Calculations on orthorhombic boron oxide (space group Imm2, #44) with r²SCAN yield a magnetization M of 0.00 μ_B/atom.
Calculations on Fe2NiH (space group Immm) with r²SCAN yield a calculated Eg of 0.00 eV.
With G0W0@r²SCAN (with r²SCAN's spin-orbit coupling added), we obtain for cubic ZnBe3Te4 (space group P-43m, #215) a calculated direct bandgap Eg,dir (G0W0 with SOC) of 2.86 eV and a calculated minimum direct gap minus fundamental gap from G0W0 with spin-orbit coupling of 0.00 eV.
Calculations on a (10-1)-oriented monoclinic BiRh2AsTe2 surface (space group P21, #4) with r²SCAN+rVV10 yield a surface energy γ of 1.11 J m-2.